Computed values

We ran r2SCAN+SOC on Pt3P2 (P-4m2) (on the lattice of Rh3P2) and found that its DOS within ~0.2 eV of E_F is 0.421 states/eV per atom.
When PdCu4 (I4/m) is calculated with r2SCAN+rVV10, the heat of formation is -0.07 eV per atom.
We ran HSE06 on W (Pm-3n) (-2.4% biaxial strain in the (110) plane) and found that its calculated energy band gap is 0.00 eV. In experiments on unstrained W (β, Pm-3n), the band gap is 0 eV (a metal, no gap).
When MgTe (magnesium telluride) (P-3m1) is calculated with rev-vdW-DF2, the wavenumber of the lowest-lying optical phonon at the Brillouin zone centre (negative if imaginary) is 57.67 cm-1, the average κ_L at 300 K is 4.363 W m⁻¹ K⁻¹, the κ_L (⊥ c, 300 K) is 6.026 W m⁻¹ K⁻¹, the phonon thermal conductivity along the c-axis at 300 K is 1.036 W m⁻¹ K⁻¹ and the orientation-averaged phonon thermal conductivity at 300 K for isotopically pure material is 4.439 W m⁻¹ K⁻¹.